zinc blende GeSi, erbium atom occupying a germanium lattice site by hybrid DFT (HSE06) (remark: not converged with the cell's size; a charge may not be stable; not checked against measurements) -> PL FWHM (300 K, electron capture, initial charge 0) 0.29 eV
4H-SiC, silicon-site cadmium (CdSi), lattice site of multiplicity 2 and Wyckoff letter b, bonded to 4 C, bond lengths averaging 1.89 Å by hybrid DFT (HSE06) -> PL FWHM (300 K, electron capture, initial charge -1) 0.41 eV
fluorite CaF2, fluorine-site silicon (SiF) by DD-RSH-CAM -> PL band width W(300 K) for hole capture by the +2 state 1.03 eV
B-Ta2O5, tantalum-site lead (PbTa) by hybrid DFT (HSE06) (remark: not checked against measurements) -> PL FWHM (300 K, electron capture, initial charge 0) 0.74 eV
Si, substitutional vanadium impurity by hybrid DFT (HSE06) (remark: not converged with the cell's size; this method missed its lab check on levels) -> PL FWHM (300 K, electron capture, initial charge 0) 0.25 eV
ZnTe (space group F-43m), Hf on Zn's site by DD-RSH-CAM -> PL FWHM (300 K, electron capture, initial charge +2) 0.23 eV
normal spinel Al2MgO4, oxygen-site boron (BO) by hybrid DFT (HSE06) -> PL band width W(300 K) for hole capture by the +2 state 0.95 eV
AlN, aluminum-site platinum (PtAl) by DD-RSH-CAM -> PL band width W(300 K) for hole capture by the -1 state 0.54 eV
low quartz (SiO2), interstitial lithium atom (Li_i) by DD-RSH-CAM (remark: a lower state may be missing; this method missed its lab check on levels) -> PL band width W(300 K) for hole capture by the 0 state 1.21 eV
anatase TiO2, interstitial molybdenum atom (Mo_i) by DD-RSH-CAM (remark: a lower state may be missing; an unsure finite-size correction; this method missed its lab check on levels) -> PL FWHM (300 K, electron capture, initial charge +6) 0.75 eV
GaN, nitrogen-site boron (BN) by hybrid DFT (HSE06) -> PL band width W(300 K) for hole capture by the -1 state 0.46 eV
ZnSe, zinc-site nickel (NiZn) by hybrid DFT (HSE06) (remark: this method missed its lab check on levels) -> PL band width W(300 K) for hole capture by the -1 state 0.26 eV
zinc-blende CdS, sulfur-site phosphorus (PS) by hybrid DFT (HSE06) (remark: a charge may not be stable; not checked against measurements) -> PL FWHM (300 K, electron capture, initial charge 0) 0.37 eV
1T-HfS2 (space group P-3m1, #164), hafnium-site ruthenium (RuHf) by hybrid DFT (HSE06) -> PL FWHM (300 K, electron capture, initial charge 0) 0.33 eV
MgO, interstitial manganese atom (Mn_i) by DD-RSH-CAM (remark: a lower state may be missing; this method missed its lab check on levels) -> PL band width W(300 K) for hole capture by the +1 state 0.76 eV
monoclinic B4C (space group Cm, #8), carbon-site hydrogen (HC), site 2a, first coordination shell 4 × B, average site–B distance 1.56 Å by DD-RSH-CAM (remark: this method missed its lab check on levels) -> PL FWHM (300 K, electron capture, initial charge 0) 0.55 eV
AlAs, aluminum-site gold (AuAl) by DD-RSH-CAM -> PL FWHM (300 K, electron capture, initial charge 0) 0.26 eV
wurtzite BeO (space group P63mc), C on O's site by hybrid DFT (HSE06) -> PL band width W(300 K) for hole capture by the -2 state 0.93 eV
ZrO2 (space group P42/nmc), interstitial Fe by DD-RSH-CAM (remark: a lower state may be missing; this method missed its lab check on levels) -> PL band width W(300 K) for hole capture by the +2 state 0.72 eV
rhombohedral YOF (space group R-3m), Ti on Y's site by DD-RSH-CAM (remark: this method missed its lab check on levels) -> PL band width W(300 K) for hole capture by the 0 state 0.91 eV
cubic Y2O3 (space group Ia-3, #206), interstitial ruthenium atom (Ru_i) by DD-RSH-CAM (remark: a lower state may be missing; this method missed its lab check on levels) -> PL FWHM (300 K, electron capture, initial charge +3) 0.65 eV
wurtzite CdSe, interstitial molybdenum atom (Mo_i) by DD-RSH-CAM (remark: a lower state may be missing; this method missed its lab check on levels) -> PL FWHM (300 K, electron capture, initial charge +3) 0.42 eV
rhombohedral GaInZnO4 (space group R3m, #160), indium-site rhenium (ReIn) by DD-RSH-CAM -> PL band width W(300 K) for hole capture by the +1 state 0.67 eV
AlSb (space group F-43m), interstitial Ta by hybrid DFT (HSE06) (remark: a lower state may be missing; this method missed its lab check on levels) -> PL band width W(300 K) for hole capture by the 0 state 0.21 eV